Within PET-OMAD-S+D3(BJ) (machine-learned potential), a two-dimensional crystal of rhombohedral Sb2SSeTe [R3m, #160] (1L) is found to have a cleaving energy of 0.68 J/m^2.
tetragonal ordered Zr0.2Ti0.8N (001) [I4/m, #87] (6.5-Å-thick slab) was studied in PBEsol, where its WF equals 2.87 eV.
Within RPBE, the (11-20) surface of PbCdSTe [R3m] (4.3 Å film) is found to have an electron affinity of 2.98 eV.
zincblende Si0.5Sn0.5 (110) (H-capped slab of thickness 10.7 Å) was studied in PBE, where its distance between the slab's top and bottom atomic planes, not counting H equals 8.512 Å and its minimum interatomic distance excluding H atoms equals 2.604 Å.
Within PBEsol, In3Al2As4P [P1] is found to have a CBM effective mass of 0.05 m₀.
β-Ge3N4 (0001) [P6_3/m, #176] (6.2-Å-thick slab) was studied in BLYP, where its electron affinity equals 5.06 eV.
tetragonal CaCo2P2 (100) [I4/mmm, #139] (7.7-Å-thick slab) was studied in PBE, where its average nearest-neighbor distance equals 2.293 Å, its slab thickness between the outermost nuclei equals 6.360 Å and its minimum nearest-neighbour distance equals 2.122 Å.
hexagonal ScGa3C3 (11-20) [P-6m2, #187] (8.6-Å-thick slab) was studied in r2SCAN, where its γ_surf equals -0.17 J/m^2.
Antimony at the sulfur position in hexagonal ZrSSe [P6_3mc, #186] (1/8 substitution) was studied in r2SCAN (remark: doubtful), where its DOS near EF (about ±0.4 eV) equals 0.311 states/eV per atom.
Within LDA, orthorhombic GaAl2Sb3 (010) [Imm2, #44] (19.6-Å-thick slab) (remark: doubtful: it includes the strain energy of another functional's geometry) is found to have a γ_surf of 0.76 J/m^2.
triclinic Ga2Se2S [P1, #1] was studied in PET-MAD-S 1.6+D3(BJ) (machine-learned potential), where its isotropic shear modulus μ (Hill approximation) equals 25.64 GPa, its E_VRH equals 63.29 GPa, its maximum phonon frequency at Γ (simulation cell) equals 327.4 cm^-1 and its alloy formation enthalpy from the Cc parent compounds Ga2Se3 and Ga2S3 equals 8.227 meV/atom.
The (001) surface of rock-salt ScN [Fm-3m] (6.8 Å film) was studied in PBE, where its electron affinity equals 3.33 eV.
Within PW91, the (001) surface of rock-salt HfN [Fm-3m] (9.0 Å film) is found to have a DOS near EF (about ±0.2 eV) of 0.442 states/eV per atom.
Ge substituting for In (next to 1 Bi and 3 Sb) in In3SbBi2 [P3m1] (8.33% Ge) was studied in PBEsol, where its lattice parameter a equals 4.701 Å, its c lattice constant equals 11.46 Å, its doped-site bond distance d_avg, averaged over the 4 nearest neighbours equals 2.776 Å and its change in average atomic volume equals -0.623 %.
A (010) slab of YScInN3 (approximately 7 Å thick, indexed in the ordered unit cell, with Lu on the outermost Y sites) was studied in LAK, where its IP equals 4.27 eV.
tetragonal Ni4AgCuSnSb [I-4m2, #119] was studied in LDA, where its mean atomic volume equals 13.3 Å3/atom.